DFT results

Task: estimate the r2SCAN result for PbCO3 (R3m).
Answer: electronic permittivity by r2SCAN 4.00

Q: What does r2SCAN give for Cs2CaTe2 (Ibam)?
A: The electronic permittivity by r2SCAN is 3.69.

Task: estimate the r2SCAN result for Na2MgSiS4 (C2).
Answer: electronic permittivity by r2SCAN 3.73

Q: What does r2SCAN give for ordered TlI0.5Br0.5 (R-3m)?
A: The electronic permittivity by r2SCAN is 5.20.

Task: estimate the r2SCAN result for LiCaF3 (Pm-3m).
Answer: electronic permittivity by r2SCAN 2.33

Q: What does r2SCAN give for Y2BeO4 (Pnma)?
A: The electronic permittivity by r2SCAN is 3.52.

Task: estimate the r2SCAN result for GaGe2Te (R3m).
Answer: electronic permittivity by r2SCAN 11.10

Task: estimate the r2SCAN result for indium telluride chloride (Pnnm).
Answer: electronic permittivity by r2SCAN 5.79

Task: estimate the r2SCAN result for Cs2NaAlAs2 (Ibam).
Answer: electronic permittivity by r2SCAN 6.10

Task: estimate the r2SCAN result for Tl2CaS2 (P-3m1).
Answer: electronic permittivity by r2SCAN 6.33